crystal & symmetry & method & result & experiment \\
\hline
divanadium pentoxide (V$_2$O$_5$) & C2/m & r2SCAN+U+rVV10 & density ρ 3.45 g/cc & V2O5 (shcherbinaite, Pmmn): density = 3.36 g/cm³ (synthetic) \\
sodium bromate & R3c & r2SCAN & density ρ 3.41 g/cc; decomposition energy (negative if stable) 145 meV atom⁻¹; cohesive energy 2.78 eV atom⁻¹ & NaBrO3 (P213): density = 3.34 g/cm³ (290.7 K) \\
TaSiO4 & P-1 & r2SCAN & density ρ 5.98 g/cc; decomposition energy (negative if stable) 73 meV atom⁻¹; cohesive energy 6.90 eV atom⁻¹ & - \\
cobalt carbide (Co$_3$C$_2$) & P$\bar{3}$m1 & r2SCAN & density ρ 6.42 g/cc; decomposition energy (negative if stable) 40 meV atom⁻¹; cohesive energy 5.84 eV atom⁻¹; Fermi-level density of states 0.38 per eV per atom & - \\
niobium rhodium boride (Nb$_2$Rh$_2$B$_3$) & Pc & r2SCAN & density ρ 8.89 g/cc; decomposition energy (negative if stable) 12 meV atom⁻¹; cohesive energy 6.72 eV atom⁻¹; Fermi-level density of states 0.27 per eV per atom & - \\
niobium cobalt cadmium phosphide (NbCo$_2$CdP$_3$) & Amm2 & r2SCAN+rVV10 & density ρ 6.92 g/cc; decomposition energy (negative if stable) 53 meV atom⁻¹; cohesive energy 4.68 eV atom⁻¹; Fermi-level density of states 0.29 per eV per atom & - \\
aluminum tin nitride (AlSnN) & P3m1 & r2SCAN+rVV10 & density ρ 5.59 g/cc; decomposition energy (negative if stable) 156 meV atom⁻¹; cohesive energy 4.97 eV atom⁻¹; Fermi-level density of states 0.20 per eV per atom & - \\
Sr2LaScO5 & P1 & r2SCAN & density ρ 5.24 g/cc; decomposition energy (negative if stable) 46 meV atom⁻¹; cohesive energy 6.27 eV atom⁻¹ & - \\
copper indium selenide (Cu$_5$InSe$_4$) & P1 & r2SCAN+rVV10 & density ρ 6.42 g/cc; decomposition energy (negative if stable) 66 meV atom⁻¹; cohesive energy 3.65 eV atom⁻¹ & - \\
FNbO$_4$Se & P1 & r2SCAN+rVV10 & density ρ 4.34 g/cc; decomposition energy (negative if stable) -7 meV atom⁻¹; cohesive energy 5.21 eV atom⁻¹ & - \\
potassium copper nickel fluoride (K$_2$Cu$_3$Ni$_2$F$_{15}$) & R$\bar{3}$m & r2SCAN+U & density ρ 3.90 g/cc; decomposition energy (negative if stable) 26 meV atom⁻¹ & - \\
RbSrFe3O6 & P21 & r2SCAN+U & density ρ 3.62 g/cc; decomposition energy (negative if stable) 51 meV atom⁻¹ & - \\
terbium iron silicide (Tb$_3$Fe$_2$Si$_3$) & Cmcm & r2SCAN & density ρ 7.35 g/cc; decomposition energy (negative if stable) 44 meV atom⁻¹; Fermi-level density of states 0.60 per eV per atom & - \\
erbium yttrium copper germanide (ErY$_3$Cu$_4$Ge$_4$) & P6$_3$mc & r2SCAN+rVV10 & density ρ 7.29 g/cc; decomposition energy (negative if stable) 3 meV atom⁻¹; Fermi-level density of states 0.16 per eV per atom & - \\
strontium manganese technetium oxide (Sr$_3$MnTc$_2$O$_9$) & C2/c & r2SCAN+U & density ρ 5.98 g/cc; decomposition energy (negative if stable) 9 meV atom⁻¹; Fermi-level density of states 0.36 per eV per atom & - \\
CaNiN2 & Amm2 & r2SCAN & density ρ 4.50 g/cc; decomposition energy (negative if stable) 214 meV atom⁻¹; cohesive energy 4.44 eV atom⁻¹; Fermi-level density of states 0.33 per eV per atom & - \\
tantalum carbide (Ta$_7$C) & C2/m & r2SCAN & density ρ 16.05 g/cc; decomposition energy (negative if stable) 45 meV atom⁻¹; cohesive energy 8.14 eV atom⁻¹; Fermi-level density of states 0.85 per eV per atom & - \\
indium aluminum niobium selenide (InAlNbSe$_5$) & P1 & r2SCAN+rVV10 & density ρ 5.17 g/cc; decomposition energy (negative if stable) 49 meV atom⁻¹; cohesive energy 4.19 eV atom⁻¹; Fermi-level density of states 0.23 per eV per atom & - \\
Cl$_5$Cs$_2$MoO & Cmcm & r2SCAN+U+rVV10 & density ρ 3.66 g/cc; decomposition energy (negative if stable) 6 meV atom⁻¹ & - \\
barium calcium tin antimonide (BaCaSn$_2$Sb$_4$) & I4/mmm & r2SCAN & density ρ 6.06 g/cc; decomposition energy (negative if stable) 224 meV atom⁻¹; cohesive energy 3.01 eV atom⁻¹; Fermi-level density of states 0.39 per eV per atom & - \\
manganese vanadium oxide (MnV$_4$O$_5$) & C2/m & r2SCAN+U & density ρ 5.51 g/cc; decomposition energy (negative if stable) 33 meV atom⁻¹ & - \\
Au$_2$Bi$_2$CaCeEuO$_{12}$Y & P1 & PBEsol & density ρ 8.34 g/cc; decomposition energy (negative if stable) 54 meV atom⁻¹; Fermi-level density of states 0.37 per eV per atom & - \\
lanthanum arsenide (La$_4$As$_3$) & I$\bar{4}$3d & r2SCAN & density ρ 6.60 g/cc; decomposition energy (negative if stable) 40 meV atom⁻¹; cohesive energy 5.01 eV atom⁻¹; Fermi-level density of states 1.10 per eV per atom & - \\
iron titanium nitride (FeTi$_3$N$_2$) & P6$_3$/mmc & PBEsol & density ρ 5.89 g/cc; Fermi-level density of states 0.58 per eV per atom & - \\